Calculated properties

- Y6Ir3Co2NiZn3 (Imm2, #44): SOGGA (remark: doubtful: it includes the strain energy of another functional's geometry) formation energy -0.51 eV per atom
- Au5Zn2Al2 (010) surface (C2/m, #12), thickness t = 6.5 Å: DFT-r2SCAN mean distance to the nearest neighbour 2.626 Å, distance between the film's outermost nuclei 4.860 Å, shortest distance between two atoms 2.583 Å